Computed values

Formula	System	Functional	Remark	Energy of the transition state less that on the clean surface, both relative to the gas [eV]
the reaction CH3CH2OH* → CH2CH2OH* + H* on Mo(110) precovered with 1.1 PhMe per nm²	1.75 nm² cell	rev-vdW-DF2	this method missed its lab check on clean surfaces' barriers; the clean surface's cell may differ in width	0.18
HCOOH* → COOH* + H* on Ir(211) already carrying 12.8 × 10¹⁴ F adatoms/cm²	1.09 nm² cell	optB88-vdW//rev-vdW-DF2	the same calculation in rev-vdW-DF2 missed its lab check on clean surfaces' barriers; the layer rearranges into a higher form than its reference, and a lower one may exist; the clean surface's value is doubtful	1.28
the reaction SiH2Cl2* → SiHCl2* + H* on Co/Si-terminated CoSi(100) precovered with 2.6 acac per nm²	1.56 nm² cell, acac: acetylacetonate	RPBE//rev-vdW-DF2	it binds differently on the clean surface; the clean surface's cell may differ in width	1.67
the reaction Ru(cymene)(tmm)* → Ru(cymene)* + tmm* on Ru(0001) precovered with 1.9 tmm per nm²	1.59 nm² cell, cymene: p-cymene, tmm: trimethylenemethane	rev-vdW-DF2	this method missed its lab check on clean surfaces' barriers; the clean surface's value is doubtful; only an estimate, as no saddle converged; it binds differently on the clean surface	1.30